Computed values

Within rev-vdW-DF2, a nanosheet of Ga2Sb2STe5 (remark: doubtful: it includes the strain energy of another functional's geometry) is found to have a heat of formation of -0.10 eV per atom.
TaCu3S3Te in R3m was studied in HSE06, where its heat of formation equals -0.67 eV per atom.
Ca3AsClBr2 in P4/mmm was studied in optB88-vdW, where its heat of formation equals -2.23 eV per atom.
Within vdW-DF-cx, ZnHgMg2Te4 in Cm is found to have a heat of formation of -0.52 eV per atom.
Within HSE06, BiCdAu6 in Pmm2 is found to have a heat of formation of -0.05 eV per atom.
Within MS2, CaBa3Ge2O8 in P-3m1 (remark: doubtful: it includes the strain energy of another functional's geometry) is found to have a heat of formation of -2.55 eV per atom.
BeHgGe2As4 in P1 was studied in PBEsol, where its heat of formation equals -0.02 eV per atom.
Within LAK, Zr4N3 in R3m (remark: doubtful: it includes the strain energy of another functional's geometry) is found to have a heat of formation of -1.57 eV per atom.
Al2Ru in Cmcm was studied in r2SCAN+SOC, where its heat of formation equals -0.69 eV per atom.
Ga3Al5Sb4As4 in Cm was studied in PBEsol, where its heat of formation equals -0.07 eV per atom.
Within PET-OMat-S+D3(BJ) (machine-learned potential), Cd6S5Te in C2 is found to have a heat of formation of -0.62 eV per atom.
Within HSE06, CuNiEu2As2 in P-6m2 is found to have a heat of formation of -0.93 eV per atom.
SrCuTeF in P4/nmm was studied in SevenNet-0 (machine-learned potential), where its heat of formation equals -1.93 eV per atom.
Cu8Nb in I4/mmm was studied in PBEsol, where its heat of formation equals 0.13 eV per atom.
Zn6Mg2Cs2As3P3 in Fmm2 (Fmm2 atomic arrangement with 47% mixed pairs) was studied in PBEsol, where its heat of formation equals -0.38 eV per atom.
Within LDA, Fe9Co2Mn in P4/mmm (remark: doubtful: it includes the strain energy of another functional's geometry) is found to have a heat of formation of 0.17 eV per atom.
CoPt2NiSc4 in R-3m was studied in r²SCAN, where its heat of formation equals -0.85 eV per atom.
n-decane (C10H22) was studied in LDA (remark: doubtful: it includes the strain energy of another functional's geometry), where its heat of formation equals -0.23 eV per atom.
CoGeO3 in R32 (spins ferromagnetic) was studied in RPA@r2SCAN, where its heat of formation equals -1.53 eV per atom.
Within rVV10, C11H17NS3 in P1 is found to have a heat of formation of -0.13 eV per atom.
Within MS-PBEl, TiNiAl2 in P4/mmm is found to have a heat of formation of -0.58 eV per atom.
Within MACE-MPA-0 (machine-learned potential), MgSnO3 in P4/mbm is found to have a heat of formation of -1.89 eV per atom.
Within r²SCAN, BiAgRb2F6 in Fm-3m is found to have a heat of formation of -2.45 eV per atom.
Cd2PCl in R3m was studied in TPSS (remark: doubtful: it includes the strain energy of another functional's geometry), where its heat of formation equals -0.32 eV per atom.
Pt5NiCr2 in I4/mmm was studied in r²SCAN, where its heat of formation equals -0.31 eV per atom.
Within r2SCAN-L, Bi5As4Se in Immm (remark: doubtful: it includes the strain energy of another functional's geometry) is found to have a heat of formation of -0.03 eV per atom.
Within LDA, Heusler SnCo2Nb is found to have a heat of formation of -0.20 eV per atom.
Pd5Hf3 in P4/mmm was studied in PBEsol, where its heat of formation equals -0.81 eV per atom.
Within HSE06, SrB2S4 in Cccm is found to have a heat of formation of -1.05 eV per atom.
MnGaCu2Se4 in I-42m was studied in PBEsol, where its heat of formation equals -0.34 eV per atom.
SnGd4PTe2 in Imma (C2/m atomic arrangement with 46% mixed pairs) was studied in HSE06 (remark: doubtful: it includes the strain energy of another functional's geometry), where its heat of formation equals -1.44 eV per atom.
Hf4FeZn in P4/mmm was studied in MACE-MPA-0 (machine-learned potential), where its heat of formation equals -0.15 eV per atom.